DFT results

amorphous SiO2 with 4.1 OH per nm², reaction O-[C5H13O2Si]* + MoCl5 → O-MoCl4* + [C5H13O2Si]Cl at a full inhibitor layer of trimethoxy(propyl)silane (bound by Si(nPr)(OMe)3 + H* → SiC5H13O2* + CH4O; 2.8 per nm²), less one molecule per cell,, 1.45 nm² cell, gas at 10 Pa | transition-state theory on optB88-vdW//r2SCAN+rVV10 (remark: not checked against measurements; one patch of a glass that a learned potential made; the slab has a lower form; with estimated vibrations) | log10 of the net rate per site in s⁻¹, ignoring competing reactions (250 °C) -11.8 | log10 of the net rate per site in s⁻¹, ignoring competing reactions (400 °C) -9.4 | log10 of the net rate per site in s⁻¹, ignoring competing reactions (550 °C) -7.8
Ru(0001) (clean surface), reaction [C4H7O]* + Hf(NEtMe)4 → NEtMe* + [C4H7O]Hf(NEtMe)3* (Hf(NEtMe)4 = tetrakis(ethylmethylamido)hafnium) at a full inhibitor layer of butanal (bound by butanal → C4H7O* + ½ H2; 3.8 per nm²), 10 Pa gas pressure, 1.57 nm² cell | transition-state theory on r2SCAN+rVV10 (remark: not checked against measurements; a product has no bond to the surface, and might desorb; from a constrained structure, not a true saddle; the product can fall back, so it assumes a further step that takes 1 s; with estimated vibrations) | log10 of the net rate per site in s⁻¹, ignoring competing reactions (150 °C) -19.8 | log10 of the net rate per site in s⁻¹, ignoring competing reactions (250 °C) -19.7 | log10 of the net rate per site in s⁻¹, ignoring competing reactions (350 °C) -19.7
a-Si3N4 with 4.3 NH2/nm² and 4.3 NH/nm², reaction N-H* + HfCl4 → N-HfCl3* + HCl at a full inhibitor layer of benzenethiol (bound by PhSH + NH2* → C6H5S* + NH3; 3.4 per nm²), less one molecule per cell,, 10 Pa gas pressure, 1.16 nm² cell | transition-state theory on rev-vdW-DF2//r2SCAN+rVV10 (remark: not checked against measurements; its edge-sharing tetrahedra may be unusually reactive; one patch of a glass that a learned potential made; the slab has a lower form; with estimated vibrations) | log10 of the net rate per site in s⁻¹, ignoring competing reactions (150 °C) -5.8 | log10 of the net rate per site in s⁻¹, ignoring competing reactions (250 °C) -5.0 | log10 of the net rate per site in s⁻¹, ignoring competing reactions (350 °C) -4.4
W(110) (clean surface), reaction Hf(MeCp)2Me(OMe) → Hf(MeCp)2(OMe)* + Me* (Hf(MeCp)2Me(OMe) = methoxo(methyl)bis(methylcyclopentadienyl)hafnium) at a full inhibitor layer of butanal (bound by butanal → C4H7O* + ½ H2; 4.0 per nm²), 10 Pa gas pressure, 1.48 nm² cell | transition-state theory on optB88-vdW//r2SCAN+rVV10 (remark: not checked against measurements; an unconfirmed saddle; the product can fall back, so it assumes a further step that takes 1 s; with estimated vibrations) | log10 of the net rate per site in s⁻¹, ignoring competing reactions (150 °C) -30.1 | log10 of the net rate per site in s⁻¹, ignoring competing reactions (250 °C) -27.6 | log10 of the net rate per site in s⁻¹, ignoring competing reactions (350 °C) -26.0
hydroxylated monoclinic ZrO2(-111), with 4.5 bridging OH per nm², reaction MoCl5 → MoCl4* + Cl* at a full inhibitor layer of aniline (bound by aniline + OH* → C6H6N* + H2O; 2.3 per nm²), 1.33 nm² cell, gas at 10 Pa | transition-state theory on optB88-vdW//r2SCAN+rVV10 (remark: not checked against measurements; an unconfirmed saddle; other bonds change too; the product can fall back, so it assumes a further step that takes 1 s; with estimated vibrations) | log10 of the net rate per site in s⁻¹, ignoring competing reactions (250 °C) -1.3 | log10 of the net rate per site in s⁻¹, ignoring competing reactions (400 °C) -1.4 | log10 of the net rate per site in s⁻¹, ignoring competing reactions (550 °C) -3.4
amorphous Ta2O5 with 4.7 OH per nm², reaction [C4H9O3P]H* + Hf(NMe2)4 → [C4H9O3P]Hf(NMe2)3* + HNMe2 (Hf(NMe2)4 = tetrakis(dimethylamido)hafnium) at a full inhibitor layer of butylphosphonic acid (bound by BuPO3H2 + OH* → PC4H10O3* + H2O; 4.7 per nm²), 1.27 nm² cell, gas at 10 Pa | transition-state theory on r2SCAN+rVV10 (remark: not checked against measurements; an unconfirmed saddle; one patch of a glass that a learned potential made; the separated products may be too high; the slab has a lower form; with estimated vibrations) | log10 of the net rate per site in s⁻¹, ignoring competing reactions (150 °C) -8.3 | log10 of the net rate per site in s⁻¹, ignoring competing reactions (250 °C) -7.5 | log10 of the net rate per site in s⁻¹, ignoring competing reactions (350 °C) -6.9
amorphous HfO2 with 6.7 OH per nm², reaction O-H* + HfCl4 → O-HfCl3* + HCl at a full inhibitor layer of pyrrole (bound by pyrrole + OH* → C4H4N* + H2O; 3.3 per nm²), less one molecule per cell,, 1.19 nm² cell, gas at 10 Pa | transition-state theory on optB88-vdW//r2SCAN+rVV10 (remark: not checked against measurements; one patch of a glass that a learned potential made; with estimated vibrations) | log10 of the net rate per site in s⁻¹, ignoring competing reactions (150 °C) -2.7 | log10 of the net rate per site in s⁻¹, ignoring competing reactions (250 °C) 0.3 | log10 of the net rate per site in s⁻¹, ignoring competing reactions (350 °C) 2.3
amorphous Al2O3 with 7.2 OH/nm², reaction AlMe3 → AlMe2* + Me* (AlMe3 = trimethylaluminium) at a full inhibitor layer of aniline (bound by aniline + OH* → C6H6N* + H2O; 4.5 per nm²), 10 Pa gas pressure, 1.11 nm² cell | transition-state theory on optB88-vdW//r2SCAN+rVV10 (remark: not checked against measurements; from a constrained structure, not a true saddle; in the adsorbed product the ligand only bridges to the surface; one patch of a glass that a learned potential made; the product can fall back, so it assumes a further step that takes 1 s; the slab has a lower form; with estimated vibrations) | log10 of the net rate per site in s⁻¹, ignoring competing reactions (150 °C) -34.4 | log10 of the net rate per site in s⁻¹, ignoring competing reactions (250 °C) -30.8 | log10 of the net rate per site in s⁻¹, ignoring competing reactions (350 °C) -28.4
bare TiN(100), reaction Mo(PhEt)2 → Mo(PhEt)* + PhEt* (Mo(PhEt)2 = bis(ethylbenzene)molybdenum) at a full inhibitor layer of ethanol (bound by EtOH → C2H5O* + ½ H2; 6.7 per nm²), less one molecule per cell,, 1.78 nm² cell, gas at 10 Pa | transition-state theory on optB88-vdW//r2SCAN+rVV10 (remark: not checked against measurements; a by-product's leaving isn't counted; from a constrained structure, not a true saddle; with estimated vibrations) | log10 of the net rate per site in s⁻¹, ignoring competing reactions (150 °C) -31.0 | log10 of the net rate per site in s⁻¹, ignoring competing reactions (250 °C) -25.5 | log10 of the net rate per site in s⁻¹, ignoring competing reactions (350 °C) -21.6
Cu(111) (clean surface), reaction EtI → I* + C2H5* (EtI = iodoethane), 10 Pa gas pressure, 0.88 nm² cell | transition-state theory on optB88-vdW//r2SCAN+rVV10 (remark: r2SCAN+rVV10 missed its lab check on sticking probabilities; the product can fall back, so it assumes a further step that takes 1 s) | log10 of the net rate per site in s⁻¹, ignoring competing reactions (150 °C) 2.8 | log10 of the net rate per site in s⁻¹, ignoring competing reactions (250 °C) -0.1 | log10 of the net rate per site in s⁻¹, ignoring competing reactions (350 °C) -2.0 | log10 of the net rate per site in s⁻¹, ignoring competing reactions (450 °C) -3.4
Mo(110) (clean surface), reaction MoCp2H2 → MoH(C5H5)2* + H* (MoCp2H2 = bis(cyclopentadienyl)dihydridomolybdenum) at a full inhibitor layer of (dimethylamino)trimethylsilane (bound by SiMe3(NMe2) → SiC5H14N* + ½ H2; 2.0 per nm²), less one molecule per cell,, 10 Pa gas pressure, 1.54 nm² cell | transition-state theory on rev-vdW-DF2//r2SCAN+rVV10 (remark: not checked against measurements; from a constrained structure, not a true saddle; the true top may be higher; with estimated vibrations) | log10 of the net rate per site in s⁻¹, ignoring competing reactions (150 °C) 4.2 | log10 of the net rate per site in s⁻¹, ignoring competing reactions (250 °C) 4.2 | log10 of the net rate per site in s⁻¹, ignoring competing reactions (350 °C) 4.1
amorphous Si2N2O slab bearing NH2 (1.7 nm⁻²), OH (3.4 nm⁻²) and NH (3.4 nm⁻²), reaction O-H* + HfCp(NMe2)3 → O-Hf(C5H5)(NMe2)2* + HNMe2 (HfCp(NMe2)3 = (cyclopentadienyl)tris(dimethylamido)hafnium), 10 Pa gas pressure, 1.18 nm² cell | transition-state theory on optB88-vdW//r2SCAN+rVV10 (remark: r2SCAN+rVV10 missed its lab check on sticking probabilities; its edge-sharing tetrahedra may be unusually reactive; one patch of a glass that a learned potential made; the slab has a lower form) | log10 of the net rate per site in s⁻¹, ignoring competing reactions (150 °C) 4.1 | log10 of the net rate per site in s⁻¹, ignoring competing reactions (250 °C) 4.1 | log10 of the net rate per site in s⁻¹, ignoring competing reactions (350 °C) 4.0 | log10 of the net rate per site in s⁻¹, ignoring competing reactions (450 °C) 3.8
amorphous WO3 surface bearing 4.1 OH groups per square nanometer, a model of the native oxide on W metal, reaction O-H* + Hf(NMe2)4 → O-Hf(NMe2)3* + HNMe2 (Hf(NMe2)4 = tetrakis(dimethylamido)hafnium) at a full inhibitor layer of trimethoxy(propyl)silane (bound by Si(nPr)(OMe)3 + H* → SiC5H13O2* + CH4O; 2.0 per nm²), 10 Pa gas pressure, 1.46 nm² cell | transition-state theory on optB88-vdW//r2SCAN+rVV10 (remark: not checked against measurements; from a constrained structure, not a true saddle; its electronic state is in doubt; one patch of a glass that a learned potential made; with estimated vibrations) | log10 of the net rate per site in s⁻¹, ignoring competing reactions (150 °C) -10.3 | log10 of the net rate per site in s⁻¹, ignoring competing reactions (250 °C) -9.3 | log10 of the net rate per site in s⁻¹, ignoring competing reactions (350 °C) -8.7
OH/4H-SiC(0001) (one OH on every first-layer Si), reaction OH* + aniline → NHPh* + H2O, 10 Pa gas pressure, 0.98 nm² cell | transition-state theory on r2SCAN+rVV10 (remark: this method missed its lab check on sticking probabilities; a higher saddle may lie on the way; an unconfirmed saddle; on the hexagonally stacked one of this polytype's two terraces; with estimated vibrations) | log10 of the net rate per site in s⁻¹, ignoring competing reactions (150 °C) -33.7 | log10 of the net rate per site in s⁻¹, ignoring competing reactions (250 °C) -27.3 | log10 of the net rate per site in s⁻¹, ignoring competing reactions (350 °C) -22.9 | log10 of the net rate per site in s⁻¹, ignoring competing reactions (450 °C) -19.7
amorphous TiO2 with 4.1 OH/nm², reaction RuCp2 → Ru(C5H5)* + C5H5* (RuCp2 = bis(cyclopentadienyl)ruthenium), 10 Pa gas pressure, 1.46 nm² cell | transition-state theory on rev-vdW-DF2//r2SCAN+rVV10 (remark: this method missed its lab check on sticking probabilities; a higher saddle may lie on the way; one patch of a glass that a learned potential made; the product can fall back, so it assumes a further step that takes 1 s; the product is barely a minimum; the saddle covers only part of the step; with estimated vibrations) | log10 of the net rate per site in s⁻¹, ignoring competing reactions (150 °C) -31.8 | log10 of the net rate per site in s⁻¹, ignoring competing reactions (250 °C) -28.4 | log10 of the net rate per site in s⁻¹, ignoring competing reactions (350 °C) -26.1 | log10 of the net rate per site in s⁻¹, ignoring competing reactions (450 °C) -24.4